With vdW-DF-C09, we obtain for a two-dimensional crystal of ordered ZrSe1.5Te0.5 (space group C2/m, monoclinic) (1-layer slab) an electron affinity χ of 5.1 eV.

Calculations on the rhombohedral NaN3 (10-10) surface (film thickness 10.5 Å) with HSE03 yield an electron affinity χ of 2.3 eV.

With LAK, we obtain for the HfZr2SiC4 (11-20) surface (space group P3m1, trigonal) (film thickness 8.6 Å) an electron affinity χ of 2.7 eV.

With r2SCAN+SOC, we obtain for the Sn2HgS3 (100) surface (space group I4/mmm, tetragonal) (film thickness 8.1 Å) an electron affinity χ of 3.5 eV.

With WC, we obtain for the CaSnF6 (001) surface (space group Fm-3m, cubic) (film thickness 8.4 Å) an electron affinity χ of 4.1 eV.

With HSE06 hybrid DFT, we obtain for the FrLiMgTe2 (100) surface (space group I-4m2, tetragonal) (film thickness 6.9 Å) (remark: doubtful: the cells may differ in a second way, such as a distortion that only some of them made, so their differences needn't come from the stated change) an electron affinity χ of 2.8 eV.

With r2SCAN meta-GGA, we obtain for the CrAsSe (001) surface (space group P213, cubic) (film thickness 12.1 Å) an electron affinity χ of 4.8 eV.

With HSE06 hybrid DFT, we obtain for the Cd4FeOSe4 (100) surface (space group I-4, tetragonal) (film thickness 4.5 Å) an electron affinity χ of 5.0 eV.

With r2SCAN meta-GGA, we obtain for the Ag2HgGeSe2Te2 (110) surface (space group Fmm2, orthorhombic) (film thickness 15.3 Å) an electron affinity χ of 4.4 eV.

With r2SCAN+D3(BJ), we obtain for the ordered Ga0.6Al0.4P (100) surface (space group C2, monoclinic) (film thickness 12.9 Å) an electron affinity χ of 3.5 eV.

With DFT-LDA, we obtain for the HgPbO3 (11-20) surface (space group R-3, rhombohedral) (film thickness 8.7 Å) an electron affinity χ of 6.6 eV.

Calculations on the NaICl2 (10-10) surface (space group P63/mmc, hexagonal) (film thickness 7.6 Å) with DFT-LDA yield an electron affinity χ of 4.9 eV.

With DFT (PBEsol), we obtain for the ordered PbS0.75Se0.25 (010) surface (space group P21/m, monoclinic) (film thickness 6.3 Å) an electron affinity χ of 4.0 eV.

With rMGGAC, we obtain for the LiMgH3 (11-20) surface (space group R-3, rhombohedral) (film thickness 9.9 Å) an electron affinity χ of 1.8 eV.

With r2SCAN meta-GGA, we obtain for the Rb2NaRhBr6 (10-10) surface (space group P-3m1, trigonal) (film thickness 12.7 Å) an electron affinity χ of 3.7 eV.

Calculations on a two-dimensional crystal of SnAu2F8 (space group P-1, triclinic) (1-layer slab) with HISS yield an electron affinity χ of 6.9 eV.